{"formula": "one additional Ar atom incorporated in an amorphous WN matrix", "case": "in one cell, at the most stable site, with nearby atoms W 2.54, N 2.64, N 2.68, N 2.69, W 3.02, W 3.19 Å away", "xc": "DFT-r2SCAN", "remark": "a most stable site has a host atom moved to another place, and a lower one may have been missed; a learned potential made the glass", "AIM charge of Ar [e]": -0.04, "rough estimate of the partial volume of argon [Å3]": 32.6, "max. host atom displacement (W moves most) [Å]": 2.06}